DFT results

[ωB97M-V/C-PCM//B3LYP-D4] Si-N bond breaking in silicon nitride (modeled by the cluster Si(NH₂)F₂-N(SiH₃)₂) by an aqueous F⁻/NH₄⁺ etchant, 3 extra explicit H2O, [preassociated etchant] = 1 M, associative mechanism (remark: this method missed its lab check): free energy of the pre-reaction complex with respect to the isolated reactants at 25 °C = 34.2 kJ mol⁻¹, ΔG for forming the first intermediate, an adduct, from the separate reactants at 25 °C = -12.3 kJ mol⁻¹, ΔG of TS2 vs. separated reactants (H transfer, 25 °C) = 4.3 kJ mol⁻¹, relative Gibbs energy of the adduct INT2 (25 °C, separated reactants as zero) = -7.4 kJ mol⁻¹, free energy of the third transition state (Si–O bond forming, hydrogen transfer) with respect to the isolated reactants at 25 °C = 10.9 kJ mol⁻¹, ΔG(separated reactants → adduct IM3) at 25 °C = -45.7 kJ mol⁻¹
[ωB97M-V/C-PCM//B3LYP-D4] OH⁻-induced Si–O bond scission in Si(CH₃)(OH)₂–OSiH₃ (low-k OSG cluster model) in aqueous solution, 1 further explicit water, etchant at 1 mol/L, associative path (remark: this method missed its lab check; with so few waters the separated reactants lie too high, so the etchant seems too reactive): free energy of the pre-reaction complex with respect to the isolated reactants at 25 °C = -35.0 kJ mol⁻¹, G_rel of the Si–O bond-forming, H-transfer transition state TS1 (25 °C, zero at separated reactants) = 11.8 kJ mol⁻¹, Gibbs free energy of the intermediate (adduct) relative to the separated reactants at 25 °C = -13.5 kJ mol⁻¹, G(TS2) − G(separated reactants) for the Si–O bond-breaking step at 25 °C = -7.4 kJ mol⁻¹, Gibbs energy ΔG of the post-reactive complex relative to the reactants at infinite separation (25 °C) = -42.2 kJ mol⁻¹
[PBE0-D3(BJ)/SMD//B3LYP-D4] F⁻-induced Si–O bond scission in the SiO₂ model cluster Si(OSiH₃)(OH)₂-OSiH₃ in water, 1 further explicit water, etchant at 1 mol/L, associative path (remark: this method missed its lab check; with so few waters the separated reactants lie too high, so the etchant seems too reactive): free energy of the pre-reaction complex with respect to the isolated reactants at 25 °C = -21.5 kJ mol⁻¹, Gibbs free energy change at 25 °C from the separated reactants to transition state 1 (Si-F bond-forming step) = 10.7 kJ mol⁻¹, Gibbs free energy of the intermediate (adduct) relative to the separated reactants at 25 °C = -8.4 kJ mol⁻¹, G(TS2) − G(separated reactants) for the Si–O bond-breaking step at 25 °C = 31.3 kJ mol⁻¹, Gibbs energy ΔG of the post-reactive complex relative to the reactants at infinite separation (25 °C) = -4.7 kJ mol⁻¹
[ωB97M-V/SMD//B3LYP-D4] the aqueous cleavage of the Ge-Ge bond of Ge(OH)3-GeH3 (a cluster model of germanium) by OH⁻ with N(CH3)4⁺, 3 further explicit waters, etchant at 1 mol/L, its parts already together, associative path (remark: this method missed its lab check): free energy of the pre-reaction complex with respect to the isolated reactants at 25 °C = 6.5 kJ mol⁻¹, Gibbs free energy change at 25 °C from the separated reactants to transition state 1 (Ge-O bond-forming step) = 29.4 kJ mol⁻¹, ΔG for forming the first intermediate, an adduct, from the separate reactants at 25 °C = 9.3 kJ mol⁻¹, Gibbs energy change from the separated reactants to transition state 2 (Ge–Ge bond scission) at 25 °C = 52.0 kJ mol⁻¹, Gibbs free energy change at 25 °C from the separated reactants to the second intermediate, with the bond broken and a new group bonded to the central atom = 48.0 kJ mol⁻¹, free energy of the third activated complex (H transfer) relative to the sum of the individual reactant free energies at 25 °C = 69.2 kJ mol⁻¹
[ωB97M-V/SMD//B3LYP-D4] cleavage of the Al–N bond by HCl in water for the Al(NH₂)₂(NH₃)-NHAl(NH₂)₂(NH₃) cluster model of AlN, microsolvated by 3 additional H2O, c(preassociated etchant) = 1 mol/L, direct path without an adduct (remark: this method missed its lab check; includes the metal's uptake of water; the metal may hold too few waters; forms with a further bridge, which can be much lower, were left out): free energy of the pre-reaction complex with respect to the isolated reactants at 25 °C = -318.7 kJ mol⁻¹, G(TS) − G(separated reactants) at 25 °C for forming Al-Cl and breaking Al-N = -217.6 kJ mol⁻¹, Gibbs energy ΔG of the post-reactive complex relative to the reactants at infinite separation (25 °C) = -275.7 kJ mol⁻¹
[ωB97M-V/C-PCM//B3LYP-D4] aqueous cleavage of the Si-Si bond of Si(OH)3-SiH2CH3 (a cluster model of carbon-doped silicon) by F⁻, 3 additional explicit water molecules, 1 M etchant, associative mechanism (remark: this method missed its lab check): free energy of the pre-reaction complex with respect to the isolated reactants at 25 °C = 8.1 kJ mol⁻¹, Gibbs free energy change at 25 °C from the separated reactants to transition state 1 (Si-F bond-forming step) = 40.1 kJ mol⁻¹, ΔG for forming the first intermediate, an adduct, from the separate reactants at 25 °C = 26.6 kJ mol⁻¹, Gibbs energy change from the separated reactants to transition state 2 (Si–Si bond scission) at 25 °C = 64.6 kJ mol⁻¹, Gibbs free energy change at 25 °C from the separated reactants to the second intermediate, with the bond broken and a new group bonded to the central atom = 39.6 kJ mol⁻¹, Gibbs energy ΔG of the post-reactive complex relative to the reactants at infinite separation (25 °C) = -91.0 kJ mol⁻¹
[ωB97M-V/SMD//B3LYP-D4] the aqueous cleavage of the Si-Ge bond of Si(GeH3)(SiH3)(OH)-GeH3 (a cluster model of SiGe) by F⁻, 3 further explicit waters, etchant at 1 mol/L, associative path (remark: this method missed its lab check): free energy of the pre-reaction complex with respect to the isolated reactants at 25 °C = 21.2 kJ mol⁻¹, ΔG for forming the first intermediate, an adduct, from the separate reactants at 25 °C = 29.3 kJ mol⁻¹, Gibbs free energy change at 25 °C from the separated reactants to the second intermediate, with the bond broken and a new group bonded to the central atom = 32.7 kJ mol⁻¹, free energy of the third activated complex (H transfer) relative to the sum of the individual reactant free energies at 25 °C = 41.8 kJ mol⁻¹, Gibbs energy ΔG of the post-reactive complex relative to the reactants at infinite separation (25 °C) = -40.5 kJ mol⁻¹
[PBE0-D3(BJ)/SMD//B3LYP-D4] aqueous-phase hydrolysis of the In-N linkage by water in the InCl₂(H₂O)-NHIn(OH)₂(H₂O) cluster representing InN, hydrolytic cleavage in neat water with 3 additional explicit waters (remark: this method missed its lab check; includes the metal's uptake of water; the metal may hold too few waters; forms with a further bridge, which can be much lower, were left out): free energy of the pre-reaction complex with respect to the isolated reactants at 25 °C = -17.1 kJ mol⁻¹, Gibbs energy of the transition state relative to the separated reactants (In-N breaks and 2 H transfers, 25 °C) = 48.4 kJ/mol, Gibbs energy ΔG of the post-reactive complex relative to the reactants at infinite separation (25 °C) = -34.0 kJ mol⁻¹